HfTi6SiC4 [P-6m2, #187]
functional: HSE06
electronic DOS in a window of about ±0.4 eV centered on the Fermi energy: 0.327 states/eV per atom